Calculated properties

KHgPuS3 [#63] by r2SCAN+rVV10 => volume 26.2 Å³/atom